Sr₃Ca₃As₄P₂ in P6̄2m, No. 189, neutral P antisite on the As site, 36-site supercell
functional: BLYP
calculated widest band gap in the vicinity of the Fermi level: 0.262 eV
calculated energy separation between the highest filled and lowest empty states: 0.262 eV

Ga₂Al₂NP₃ in P3m1, No. 156, (112̄0)-oriented surface, 9.2 Å slab
functional: DFT-PBEsol
mean nearest-neighbour distance: 2.156 angstrom
distance between the top and bottom atomic planes of the slab: 8.146 angstrom
shortest interatomic distance d_min: 1.825 angstrom

SnSiGe2 in P-3m1, (10-10) surface, 14.3 Å film, hydrogen-capped
functional: DFT-HSE06
ionisation energy: 4.57 eV

HfSiO₄ in I4₁/amd, No. 141, substitutional vanadium impurity at the Hf site, doped with 25% vanadium
functional: r2SCAN+D3(BJ)-ATM
calculated widest band gap in the vicinity of the Fermi level: 1.136 eV
calculated energy separation between the highest filled and lowest empty states: 1.136 eV
measured: undoped HfSiO4 (amorphous): band gap 6.0 eV

Nb3Ni2 in I4/mmm, (110) surface, 4.5 Å film
functional: AM05
calculated energy gap: 0.00 eV

YScSb₂ in R3̄m, No. 166, substitutional Sn impurity at the Sb site, 1 of 14 replaced
functional: DFT-r2SCAN
substitutional energy: 1.46 eV

Ag₅Cu₃ in R3̄m, No. 166
functional: EAM (force field)
K0: 118 GPa

BaMg₃Ga₂ in C2/m, No. 12
functional: DFT-PBEsol
E_form: -0.29 eV per atom